Simulation summary

Within rev-vdW-DF2, interstitial Ru inside the layer in free-standing monolayer 2H-WS2 (remark: the same atoms are lower as another defect; its charges may be different centres; such values missed their lab check) is found to have a donor level (0/+) above Ev of 0.31 eV, a donor level (0/+) below Ec of 1.55 eV, a charge-state transition energy E(+1/0) on the absolute vacuum scale of -5.62 eV, an acceptor level (−/0) above Ev of 2.07 eV, an acceptor level (−/0) below Ec of -0.21 eV and a charge-state transition energy E(0/-1) on the absolute vacuum scale of -3.86 eV. Within r2SCAN meta-GGA, Fe replacing Al (FeAl) in rhombohedral lanthanum aluminate (R-3c) (total magnetic moment 3 μB for q = +2 and 2 μB for q = +1) (remark: the spin is unsure; this method missed its lab check) is found to have a double donor level (+/2+) above Ev of 0.71 eV and a double donor level (+/2+) below Ec of 3.68 eV.